First-principles data

Task: estimate the ωB97M-V/C-PCM//B3LYP-D4 result for the breaking of the Ge-O bond in a cluster model of SiGe oxide, Ge(OH)$_{3}$-OSi(OH)$_{3}$, on reaction with HCl in the aqueous phase (3 further explicit waters, etchant at 1 mol/L, its parts already together, an alternative to the lowest path found, associative path) (remark: this method missed its lab check).
Answer: overall free-energy barrier ΔG‡ (25 °C, largest climb from the reactants or any earlier minimum) 25.9 kJ/mol

Q: What does LC-ωPBE-D3(BJ)/SMD//B3LYP-D4 give for the reaction of Si(OH)$_{2}$F-OH with HF in water that breaks the Si-O bond (3 further explicit waters, etchant at 1 mol/L, an alternative to the lowest path found, associative path) (remark: this method missed its lab check)?
A: The overall free-energy barrier ΔG‡ (25 °C, largest climb from the reactants or any earlier minimum) is 46.6 kJ/mol.

Q: What does LC-ωPBE-D3(BJ)/SMD//B3LYP-D4 give for aqueous-phase scission of the indium–antimony bond in In(OH)$_{2}$(H$_{2}$O)-SbH$_{2}$ (a molecular model for InSb) by HBr (3 further explicit waters, etchant at 1 mol/L, its parts already together, direct path with no adduct) (remark: this method missed its lab check; a lower path may exist; the metal has fewer neighbors than in many solids, so may react far more easily than its film; the metal may hold too few waters; ωB97M-V's barriers on metals are below measured ones)?
A: The largest free energy barrier at 25 °C measured from the reactants or any preceding on- or off-pathway minimum is 134.3 kJ/mol and the base-10 logarithm of the per-bond Eyring rate in s⁻¹ at 25 °C and a pre-associated etchant concentration of 1 mol L⁻¹ is -10.7.

Task: estimate the ωB97M-V/C-PCM//B3LYP-D4 result for the aqueous oxidation of the Ge-H bond of Ge(SiH3)(OH)2-H (a cluster model of SiGe) by H2O2 (3 further explicit waters, etchant at 1 mol/L, one-step oxidation) (remark: this method missed its lab check; B3LYP-D4 and ωB97M-V disagree, so the saddle may be misplaced; probably too high, as this functional overestimates saddles with a long O-O bond; ωB97M-V's barriers for Ge and SiGe are far above those from measured etch rates).
Answer: overall free-energy barrier ΔG‡ (25 °C, largest climb from the reactants or any earlier minimum) 159.2 kJ/mol and log10 of the reaction rate per bond in 1/s from the Eyring equation at 25 °C with 1 M etchant -15.1

Task: estimate the LC-ωPBE-D3(BJ)/SMD//B3LYP-D4 result for aqueous-phase scission of the germanium–silicon bond in Ge(OH)$_{3}$-SiH$_{3}$ (a molecular model for SiGe) by HF (3 further explicit waters, etchant at 1 mol/L, associative path) (remark: this method missed its lab check; ωB97M-V's barriers for Ge and SiGe are far above those from measured etch rates).
Answer: overall free-energy barrier ΔG‡ (25 °C, largest climb from the reactants or any earlier minimum) 182.0 kJ/mol and log10 of the reaction rate per bond in 1/s from the Eyring equation at 25 °C with 1 M etchant -19.1

Task: estimate the PBE0-D3(BJ)/SMD//B3LYP-D4 result for the Si(SiH$_{3}$)(SnH$_{3}$)(OH)-H + CH3CO3H reaction in water (Si-H bond oxidation, SiGeSn cluster model) (3 further explicit waters, etchant at 1 mol/L, multistep oxidation) (remark: this method missed its lab check).
Answer: overall free-energy barrier ΔG‡ (25 °C, largest climb from the reactants or any earlier minimum) 92.4 kJ/mol and log10 of the reaction rate per bond in 1/s from the Eyring equation at 25 °C with 1 M etchant -3.4

Task: estimate the ωB97M-V/C-PCM//B3LYP-D4 result for the attack of aqueous HF on SiH(GeH$_{3}$)F–H (molecular model of SiGe) with Si–H bond rupture (3 further explicit waters, etchant at 1 mol/L, associative path) (remark: this method missed its lab check).
Answer: overall free-energy barrier ΔG‡ (25 °C, largest climb from the reactants or any earlier minimum) 71.5 kJ/mol and log10 of the reaction rate per bond in 1/s from the Eyring equation at 25 °C with 1 M etchant 0.3

Task: estimate the DLPNO-CCSD(T)/CBS//B3LYP-D4 plus ωB97M-V/SMD solvation result for the aqueous cleavage of the Si-C bond of Si(OH)3-C≡CH (a cluster model of a low-k film, as made or after a plasma) by acid hydrolysis with H3O⁺ (3 further explicit waters, etchant at 1 mol/L, an alternative to the lowest path found, associative path) (remark: this method missed its lab check; probably too high, as the hydronium must stay beside the bond).
Answer: overall free-energy barrier ΔG‡ (25 °C, largest climb from the reactants or any earlier minimum) 164.6 kJ/mol

Task: estimate the ωB97M-V/SMD//B3LYP-D4 result for the attack of H$_{3}$PO$_{4}$(aq) that breaks the Si–N bond of Si(NHSiH$_{3}$)$_{2}$F-NHSiH$_{3}$ (a cluster representing silicon nitride) (3 further explicit waters, etchant at 1 mol/L, an alternative to the lowest path found, associative path) (remark: this method missed its lab check; ωB97M-V's Si-N barriers are far below those from measured etch rates).
Answer: overall free-energy barrier ΔG‡ (25 °C, largest climb from the reactants or any earlier minimum) 50.7 kJ/mol

Q: What does PBE0-D3(BJ)/SMD//B3LYP-D4 give for Cl⁻ attack on a Hf(OH)$_{3}$-OHf(OH)$_{3}$ cluster representing HfO$_{2}$ with Hf–O bond rupture in aqueous medium (3 further explicit waters, etchant at 1 mol/L, a path on which the metal first binds the new group) (remark: this method missed its lab check; the metal has fewer neighbors than in many solids, so may react far more easily than its film; the metal may hold too few waters; ωB97M-V's barriers on metals are below measured ones; forms with a further bridge, which can be much lower, were left out)?
A: The overall free-energy barrier ΔG‡ (25 °C, largest climb from the reactants or any earlier minimum) is 56.5 kJ/mol and the log10 of the reaction rate per bond in 1/s from the Eyring equation at 25 °C with 1 M etchant is 2.9.

Task: estimate the DLPNO-CCSD(T)/CBS//B3LYP-D4 plus ωB97M-V/SMD solvation result for the aqueous cleavage of the Si-N bond of Si(OH)3-NH2 (a cluster model of silicon nitride) by water (helped by NH4⁺) (3 further explicit waters, etchant at 1 mol/L, an alternative to the lowest path found, associative path) (remark: this method missed its lab check; a structure keeps a stray imaginary mode; ωB97M-V's Si-N barriers are far below those from measured etch rates).
Answer: overall free-energy barrier ΔG‡ (25 °C, largest climb from the reactants or any earlier minimum) 52.9 kJ/mol

Task: estimate the DLPNO-CCSD(T)/CBS//B3LYP-D4 plus ωB97M-V/SMD solvation result for the aqueous cleavage of the Si-Si bond of Si(SiH3)2F-SiH3 (a cluster model of silicon) by F⁻ (3 further explicit waters, etchant at 1 mol/L, associative path) (remark: this method missed its lab check).
Answer: overall free-energy barrier ΔG‡ (25 °C, largest climb from the reactants or any earlier minimum) 85.5 kJ/mol and log10 of the reaction rate per bond in 1/s from the Eyring equation at 25 °C with 1 M etchant -2.2

Q: What does r2SCAN-D4/SMD//B3LYP-D4 give for B–F cleavage of [B(OH)F$_{2}$-F]⁻(aq) by OH⁻(aq) (3 further explicit waters, etchant at 1 mol/L, an alternative to the lowest path found, direct path with no adduct) (remark: this method missed its lab check; continuum solvation is poor at so high a charge)?
A: The overall free-energy barrier ΔG‡ (25 °C, largest climb from the reactants or any earlier minimum) is 120.8 kJ/mol.

Q: What does PBE0-D3(BJ)/SMD//B3LYP-D4 give for the aqueous cleavage of the Ge-H bond of GeH(GeH3)2-H (a cluster model of germanium) by H2F3⁻ (3 further explicit waters, etchant at 1 mol/L, direct path with no adduct) (remark: this method missed its lab check; ωB97M-V's barriers for Ge and SiGe are far above those from measured etch rates)?
A: The overall free-energy barrier ΔG‡ (25 °C, largest climb from the reactants or any earlier minimum) is 135.9 kJ/mol and the log10 of the reaction rate per bond in 1/s from the Eyring equation at 25 °C with 1 M etchant is -11.0.

Q: What does LC-ωPBE-D3(BJ)/SMD//B3LYP-D4 give for H$_{3}$PO$_{4}$-facilitated water attack on cluster-modeled SiBN (B(OH)$_{2}$-NHSiH$_{3}$) with B-N bond rupture in an aqueous medium (3 further explicit waters, etchant at 1 mol/L, associative path) (remark: this method missed its lab check)?
A: The overall free-energy barrier ΔG‡ (25 °C, largest climb from the reactants or any earlier minimum) is 62.0 kJ/mol and the log10 of the reaction rate per bond in 1/s from the Eyring equation at 25 °C with 1 M etchant is 1.9.

Task: estimate the ωB97M-V/SMD//B3LYP-D4 result for the aqueous cleavage of the Si-F bond of Si(OSiH3)3-F (a cluster model of fluorinated SiO2) by acid hydrolysis with H3O⁺ (3 further explicit waters, etchant at 1 mol/L, an alternative to the lowest path found, associative path) (remark: this method missed its lab check; probably too high, as the hydronium must stay beside the bond).
Answer: overall free-energy barrier ΔG‡ (25 °C, largest climb from the reactants or any earlier minimum) 110.5 kJ/mol

Task: estimate the r2SCAN-D4/SMD//B3LYP-D4 result for aqueous-phase scission of the indium–arsenic bond in In(OH)$_{2}$(H$_{2}$O)-AsH$_{2}$ (a molecular model for InAs) by H$_{2}$SO$_{4}$ (3 further explicit waters, etchant at 1 mol/L, its parts already together, a path on which the metal first binds the new group) (remark: this method missed its lab check; the metal has fewer neighbors than in many solids, so may react far more easily than its film; the metal may hold too few waters; ωB97M-V's barriers on metals are below measured ones).
Answer: overall free-energy barrier ΔG‡ (25 °C, largest climb from the reactants or any earlier minimum) 89.8 kJ/mol and base-10 logarithm of the per-bond Eyring rate in s⁻¹ at 25 °C and a pre-associated etchant concentration of 1 mol L⁻¹ -2.9

Q: What does ωB97M-V/C-PCM//B3LYP-D4 give for Si–O bond cleavage in Si(OH)$_{3}$-OSiH$_{3}$ (SiO$_{2}$ cluster model) by HF with H$_{3}$PO$_{4}$ in aqueous solution (3 further explicit waters, etchant at 1 mol/L, its parts already together, associative path) (remark: this method missed its lab check)?
A: The overall free-energy barrier ΔG‡ (25 °C, largest climb from the reactants or any earlier minimum) is 58.6 kJ/mol and the base-10 logarithm of the per-bond Eyring rate in s⁻¹ at 25 °C and a pre-associated etchant concentration of 1 mol L⁻¹ is 2.5.

Task: estimate the ωB97M-V/SMD//B3LYP-D4 result for Si–N bond cleavage in the silicon oxynitride cluster model Si(OSiH$_{3}$)(NH$_{2}$)$_{2}$-NHSiH$_{3}$ by H$_{3}$PO$_{4}$ in aqueous solution (3 further explicit waters, etchant at 1 mol/L, associative path) (remark: this method missed its lab check; probably overstates the barrier, as another protonated group would leave first; ωB97M-V's Si-N barriers are far below those from measured etch rates).
Answer: overall free-energy barrier ΔG‡ (25 °C, largest climb from the reactants or any earlier minimum) 44.2 kJ/mol and log10 of the reaction rate per bond in 1/s from the Eyring equation at 25 °C with 1 M etchant 5.0

Q: What does r2SCAN-D4/SMD//B3LYP-D4 give for the aqueous cleavage of the In-O bond of In(OH)2(H2O)-OSn(OH)3 (a cluster model of an oxide of In, Ga, Zn or Sn, such as IGZO or ITO) by HF with H3O⁺ (3 further explicit waters, etchant at 1 mol/L, its parts already together, a path on which the metal first binds the new group) (remark: this method missed its lab check; the metal has fewer neighbors than in many solids, so may react far more easily than its film; the metal may hold too few waters; ωB97M-V's barriers on metals are below measured ones; forms with a further bridge, which can be much lower, were left out)?
A: The overall free-energy barrier ΔG‡ (25 °C, largest climb from the reactants or any earlier minimum) is 50.6 kJ/mol and the base-10 logarithm of the per-bond Eyring rate in s⁻¹ at 25 °C and a pre-associated etchant concentration of 1 mol L⁻¹ is 3.9.

Task: estimate the DLPNO-CCSD(T)/CBS//B3LYP-D4 plus ωB97M-V/SMD solvation result for Si-Si bond cleavage in SiH(SiH$_{3}$)$_{2}$-SiH$_{3}$ (a cluster model of silicon) by OH⁻ in aqueous solution (3 further explicit waters, etchant at 1 mol/L, associative path) (remark: this method missed its lab check).
Answer: overall free-energy barrier ΔG‡ (25 °C, largest climb from the reactants or any earlier minimum) 71.8 kJ/mol and log10 of the reaction rate per bond in 1/s from the Eyring equation at 25 °C with 1 M etchant 0.2

Task: estimate the LC-ωPBE-D3(BJ)/SMD//B3LYP-D4 result for the aqueous cleavage of the Si-O bond of Si(OH)2-O in the ring Si(OH)2O(Si(OH)2O)3 (a cluster model of SiO2) by F⁻ (3 further explicit waters, etchant at 1 mol/L, associative path) (remark: this method missed its lab check).
Answer: overall free-energy barrier ΔG‡ (25 °C, largest climb from the reactants or any earlier minimum) 56.2 kJ/mol and log10 of the reaction rate per bond in 1/s from the Eyring equation at 25 °C with 1 M etchant 2.9

Q: What does ωB97M-V/C-PCM//B3LYP-D4 give for Si–O bond cleavage in the silicon oxynitride cluster model SiF$_{3}$-OSi(NH$_{2}$)$_{3}$ by HF in aqueous solution (3 further explicit waters, etchant at 1 mol/L, associative path) (remark: this method missed its lab check)?
A: The largest free energy barrier at 25 °C measured from the reactants or any preceding on- or off-pathway minimum is 39.1 kJ/mol and the log10 of the reaction rate per bond in 1/s from the Eyring equation at 25 °C with 1 M etchant is 5.9.

Q: What does PBE0-D3(BJ)/SMD//B3LYP-D4 give for the aqueous cleavage of the Si-N bond of Si(OH)-NH at a corner of the cage Si4(NH)6, whose other corners bear H (a cluster model of silicon nitride) by acid hydrolysis with H3O⁺ (3 further explicit waters, etchant at 1 mol/L, associative path) (remark: this method missed its lab check; ωB97M-V's Si-N barriers are far below those from measured etch rates)?
A: The overall free-energy barrier ΔG‡ (25 °C, largest climb from the reactants or any earlier minimum) is 24.7 kJ/mol and the log10 of the reaction rate per bond in 1/s from the Eyring equation at 25 °C with 1 M etchant is 8.5.

Task: estimate the DLPNO-CCSD(T)/CBS//B3LYP-D4 plus ωB97M-V/SMD solvation result for aqueous-phase scission of the silicon–oxygen bond in Si(OH)$_{3}$-OSiH$_{3}$ (a molecular model for SiO$_{2}$) by H$_{3}$PO$_{4}$ (3 further explicit waters, etchant at 1 mol/L, associative path) (remark: this method missed its lab check).
Answer: overall free-energy barrier ΔG‡ (25 °C, largest climb from the reactants or any earlier minimum) 77.3 kJ/mol and log10 of the reaction rate per bond in 1/s from the Eyring equation at 25 °C with 1 M etchant -0.8

Task: estimate the r2SCAN-D4/SMD//B3LYP-D4 result for the reaction of the OH⁻ anion with Hf(OH)$_{3}$–OHf(OH)$_{3}$ (model compound for HfO$_{2}$) that cleaves the Hf–O linkage in water (no further explicit waters, etchant at 1 mol/L, hydrolysis) (remark: this method missed its lab check; the metal has fewer neighbors than in many solids, so may react far more easily than its film; the metal may hold too few waters; with so few waters the separated reactants lie too high, so the etchant seems too reactive; ωB97M-V's barriers on metals are below measured ones; forms with a further bridge, which can be much lower, were left out).
Answer: overall free-energy barrier ΔG‡ (25 °C, largest climb from the reactants or any earlier minimum) 89.5 kJ/mol and log10 of the reaction rate per bond in 1/s from the Eyring equation at 25 °C with 1 M etchant -2.9

Q: What does ωB97M-V/C-PCM//B3LYP-D4 give for the aqueous cleavage of the Si-N bond of SiH(NH2)2-NHSiH3 (a cluster model of hydrogen-rich nitride or polysilazane) by F⁻ (3 further explicit waters, etchant at 1 mol/L, associative path) (remark: this method missed its lab check; ωB97M-V's Si-N barriers are far below those from measured etch rates)?
A: The overall free-energy barrier ΔG‡ (25 °C, largest climb from the reactants or any earlier minimum) is 71.0 kJ/mol and the log10 of the reaction rate per bond in 1/s from the Eyring equation at 25 °C with 1 M etchant is 0.4.

Task: estimate the ωB97M-V/SMD//B3LYP-D4 result for the aqueous cleavage of the Ga-As bond of GaCl2(H2O)-AsH2 (a cluster model of GaAs) by HCl (3 further explicit waters, etchant at 1 mol/L, its parts already together, a path on which the metal first binds the new group) (remark: this method missed its lab check; the metal has fewer neighbors than in many solids, so may react far more easily than its film; the metal may hold too few waters; ωB97M-V's barriers on metals are below measured ones).
Answer: overall free-energy barrier ΔG‡ (25 °C, largest climb from the reactants or any earlier minimum) 49.2 kJ/mol and base-10 logarithm of the per-bond Eyring rate in s⁻¹ at 25 °C and a pre-associated etchant concentration of 1 mol L⁻¹ 4.2

Task: estimate the r2SCAN-D4/SMD//B3LYP-D4 result for the Mo–O bond-breaking reaction of the MoO$_{3}$ model cluster MoO$_{2}$(OH)-OMoO$_{2}$OH with HO$_{2}$⁻ (O–O bond retained) in water (3 further explicit waters, etchant at 1 mol/L, a path on which the metal first binds the new group) (remark: this method missed its lab check; the vibrations don't confirm a saddle; the metal has fewer neighbors than in many solids, so may react far more easily than its film; the metal may hold too few waters; ωB97M-V's barriers on metals are below measured ones; forms with a further bridge, which can be much lower, were left out).
Answer: overall free-energy barrier ΔG‡ (25 °C, largest climb from the reactants or any earlier minimum) 49.0 kJ/mol and log10 of the reaction rate per bond in 1/s from the Eyring equation at 25 °C with 1 M etchant 4.2

Q: What does ωB97M-V/SMD//B3LYP-D4 give for OH⁻-mediated Ge–O cleavage of GeF$_{3}$-OSiH$_{3}$, a cluster model of oxidized SiGe, in aqueous solution (3 further explicit waters, etchant at 1 mol/L, associative path) (remark: this method missed its lab check; rough, as its top isn't a saddle)?
A: The overall free-energy barrier ΔG‡ (25 °C, largest climb from the reactants or any earlier minimum) is 38.5 kJ/mol and the log10 of the reaction rate per bond in 1/s from the Eyring equation at 25 °C with 1 M etchant is 6.1.

Task: estimate the r2SCAN-D4/SMD//B3LYP-D4 result for the aqueous cleavage of the Si-N bond of Si(NHSiH3)2(OH)-NHSiH3 (a cluster model of silicon nitride) by H2SO4 (3 further explicit waters, etchant at 1 mol/L, its parts already together, associative path) (remark: this method missed its lab check; ωB97M-V's Si-N barriers are far below those from measured etch rates).
Answer: overall free-energy barrier ΔG‡ (25 °C, largest climb from the reactants or any earlier minimum) 24.3 kJ/mol and base-10 logarithm of the per-bond Eyring rate in s⁻¹ at 25 °C and a pre-associated etchant concentration of 1 mol L⁻¹ 8.5

Q: What does ωB97M-V/SMD//B3LYP-D4 give for the aqueous cleavage of the Si-Ge bond of Si(OSiH3)(GeH3)2-GeH3 (a cluster model of SiGe under its native oxide) by water (3 further explicit waters, in pure water, direct path with no adduct) (remark: this method missed its lab check; ωB97M-V's barriers for Ge and SiGe are far above those from measured etch rates)?
A: The overall free-energy barrier ΔG‡ (25 °C, largest climb from the reactants or any earlier minimum) is 86.2 kJ/mol and the log10(k$_{Eyring}$/s⁻¹) per bond at 25 °C in pure water is -2.3.